Computed values

Q: What does DFT-PBE give for monoclinic ordered Sn$_{0.25}$Ge$_{0.25}$Si$_{0.5}$O$_{2}$ (C2)?
A: The mean electron mass is 0.61 electron masses.

Task: estimate the DFT-PBE result for rhombohedral ordered K$_{0.5}$Li$_{0.5}$NbO$_{3}$ (R3) ((0001) plane strained biaxially by -2%) (remark: doubtful).
Answer: mean electron mass 2.42 electron masses

Q: What does rev-vdW-DF2 give for tetragonal lead zinc oxide PbZnO$_{2}$ (P4mm)?
A: The mean electron mass is 0.72 electron masses.

Task: estimate the RPBE result for tetragonal ordered W$_{0.75}$Mo$_{0.25}$O$_{3}$ (I4mm) (remark: doubtful: the gap is so narrow that the bands may be inverted).
Answer: mean electron mass 0.24 electron masses

Q: What does DFT-PBEsol give for HfZrGeO6 (P3m1) (remark: doubtful)?
A: The mean electron mass is 1.09 electron masses.

Q: What does MS2 give for tetragonal ordered Hf$_{0.75}$Ti$_{0.25}$O$_{2}$ (P$\bar{4}$2m) (constrained to the Hf$_{3}$ZrO$_{8}$ lattice)?
A: The mean electron mass is 2.44 electron masses.

Q: What does rev-vdW-DF2 give for CdSc4Te7 (P-3m1) (remark: doubtful: the gap is so narrow that the bands may be inverted)?
A: The mean electron mass is 2.26 electron masses.

Q: What does DFT (r2SCAN) give for orthorhombic Hf$_{3}$GeO$_{8}$ (Pmmm)?
A: The mean electron mass is 0.37 electron masses.

Q: What does DFT-PBEsol give for monoclinic indium gallium aluminum nitride InGa$_{2}$Al$_{3}$N$_{6}$ (Cm)?
A: The mean electron mass is 0.23 electron masses.

Task: estimate the GFN1-xTB (tight binding) result for TiO$_{2}$-II (remark: doubtful).
Answer: mean electron mass 4.17 electron masses
Measurements on TiO2 (anatase, I41/amd) find an electron mass of 1 m_e (smallest effective mass, slightly oxygen-deficient).

Q: What does PBE+D3(BJ) give for GeSiO4 (C2) (+1.5% biaxial strain in the (001) plane)?
A: The mean electron mass is 0.82 electron masses.

Q: What does DFT (r2SCAN) give for WMoO6 (P4/nmm)?
A: The mean electron mass is 0.26 electron masses.

Task: estimate the DFT-PBE result for orthorhombic ordered Ge$_{1.5}$Si$_{1.5}$N$_{4}$ (Imm2) ((001) plane strained biaxially by -1%).
Answer: mean electron mass 0.37 electron masses

Task: estimate the DFT (r2SCAN) result for cubic magnesium oxide MgO (Fm$\bar{3}$m) ((001) plane strained biaxially by +2%).
Answer: mean electron mass 0.36 electron masses

Q: What does r²SCAN+D3(BJ)-ATM give for triclinic indium aluminum antimonide InAl$_{2}$Sb$_{3}$ (P1) (remark: doubtful)?
A: The mean electron mass is 0.19 electron masses.

Q: What does DFT (r2SCAN) give for trigonal AlBN$_{2}$ (P3m1)?
A: The mean electron mass is 0.52 electron masses.

Q: What does GLLB-SC give for WS2 (P63/mmc) (+1.5% uniaxial strain along [1-100], other dimensions held) (remark: doubtful)?
A: The mean electron mass is 0.56 electron masses.

Q: What does DFT-PBEsol give for monoclinic hafnium titanium vanadium oxide Hf$_{2}$TiVO$_{8}$ (Cm) (uniaxial [001] strain of -2.25%) (remark: doubtful)?
A: The mean electron mass is 2.44 electron masses.

Q: What does LDA (VWN) give for orthorhombic tin selenide SnSe (Cmcm)?
A: The mean electron mass is 0.22 electron masses.

Q: What does DFT-PBE give for HgZnS2 (P3m1) (+1% biaxial strain in the (11-20) plane)?
A: The mean electron mass is 0.07 electron masses.

Q: What does DFT (LDA) give for hexagonal ordered ScGa$_{0.5}$Al$_{0.5}$O$_{3}$ (P$\bar{6}$m2) (16 GPa)?
A: The mean electron mass is 0.63 electron masses.

Task: estimate the DFT-PBE result for monoclinic ZrO$_{2}$ (P2$_{1}$/c) ((100) plane strained biaxially by +0.8%).
Answer: mean electron mass 1.55 electron masses

Task: estimate the optB88-vdW result for tetragonal lithium strontium tin sulfide Li$_{2}$SrSnS$_{4}$ (I$\bar{4}$2m).
Answer: mean electron mass 0.69 electron masses

Task: estimate the vdW-DF result for hexagonal BN (P$\bar{6}$m2) (+4.5% (0001) biaxial strain, out-of-plane dimension fixed) (remark: doubtful).
Answer: mean electron mass 1.19 electron masses

Q: What does DFT-PBE give for zinc-blende Si$_{0.5}$Ge$_{0.5}$ (F$\bar{4}$3m) ((001) plane strained biaxially by +1.5%) (remark: doubtful: the result may have an error that comes from the set-up or the analysis)?
A: The mean electron mass is 0.29 electron masses.

Q: What does DFT (r2SCAN) give for cubic copper selenide Cu$_{2}$Se (Pn$\bar{3}$m) (1.5 GPa)?
A: The mean electron mass is 0.26 electron masses.

Q: What does DFT-PBE give for trigonal ordered Cd$_{0.25}$Zn$_{0.75}$S$_{0.5}$Se$_{0.5}$ (P3m1) ((0001) plane strained biaxially by -2.4%)?
A: The mean electron mass is 0.11 electron masses.

Q: What does GFN1-xTB (tight binding) give for monoclinic ordered WSe$_{0.25}$S$_{1.75}$ (Cm) ((100) plane strained biaxially by -1%) (remark: doubtful: it relaxed to a cell whose proportions differ from the given one's by over 8%)?
A: The mean electron mass is 0.71 electron masses.

Q: What does DFT-PBE give for 4H-SiC?
A: The mean electron mass is 0.36 electron masses.
Experiment gives SiC (P63mc) an electron mass of 0.36 m_e (4H, 300 K).

Task: estimate the BLYP result for M'-YTaO$_{4}$ (P2/c).
Answer: mean electron mass 1.90 electron masses

Q: What does PBE+D3(BJ) give for anti-Ruddlesden-Popper Sr$_{4}$Sb$_{2}$O (I4/mmm)?
A: The mean electron mass is 0.21 electron masses.

Q: What does DFT (LDA) give for orthorhombic yttrium aluminum nitride Y$_{3}$Al$_{5}$N$_{8}$ (Cmm2)?
A: The mean electron mass is 0.41 electron masses.